Simulation summary

1. Lu2S3 (R-3): r²SCAN+D3(BJ)-ATM+SOC cell volume per atom 24 Å^3/atom
2. niobium pentoxide (Pmmn, orthorhombic): r2SCAN lowest zone-center optical phonon frequency (negative if imaginary) 39.32 cm⁻¹, κ_l,avg (300 K) 9.729 W/mK, directionally averaged lattice thermal conductivity at room temperature without isotope scattering 9.735 W/mK [measured: Nb2O5 (amorphous): thermal conductivity 1 W/(m K) (film, 298 K, before heating, picosecond thermoreflectance)]
3. Ta8Cd (I4/mmm, tetragonal): HSE06 computed E_gap 0.0 eV
4. RuAl2 (Fddd): PBEsol K_0 180 GPa
5. Li2BiAsO6 (C2): WC (remark: doubtful) m_h* (harmonic average over directions) 2.541 m0
6. TiTaGaAl (Pmmm, orthorhombic): r2SCAN (remark: without LO-TO splitting) highest optical phonon frequency at Γ 336 cm⁻¹
7. diphosphorus triselenide (P-3m1, trigonal): r²SCAN+D3(BJ) crystal density 4.737 g/cc, mean nearest-neighbour distance 2.546 Å, lattice constant a 3.612 Å, cell length c 9.275 Å, mean bond length between the P site and its 6 nearest neighbours 2.591 Å
8. 15R-ZnS (R3m), +3.6% uniaxial strain along [11-20], other dimensions held: PBEsol strain energy 9.408 meV per atom, uniaxial stress (tension positive) 4.245 GPa
9. Ca2PtPd (Fm-3m, cubic): HSE06 (remark: doubtful: it includes the strain energy of another functional's geometry) formation enthalpy -0.8 eV/atom
10. LiReO4 (I-4): HSE06 computed minimum direct band gap 5.924 eV
11. GeSi5C6 (P31m, trigonal): mBEEF formation enthalpy -0.2 eV/atom
12. MgHg3S2Te2 (Amm2), on the lattice of CdHg3S2Te2: r²SCANh computed E_gap 0.6 eV
13. wurtzite AlP (P63mc), at 0.5 GPa: LDA computed E_gap 1.8 eV [measured: AlP (F-43m) at ambient pressure: band gap 2.45 eV (300 K, indirect)]
14. YInSTe (R3m): MACE-MPA-0 (machine-learned potential) lowest zone-center optical phonon frequency (negative if imaginary) 52.52 cm⁻¹
15. V3B4 (Immm, orthorhombic), +2% uniaxial strain parallel to [100]: PBEsol (remark: without LO-TO splitting) highest optical phonon frequency at Γ 913 cm⁻¹
16. LaLuCu2O2Se2 (P4mm, tetragonal), +2% equibiaxial strain in (100), other strain components zero: r²SCAN+D4 (remark: without LO-TO splitting) highest optical phonon frequency at Γ 485 cm⁻¹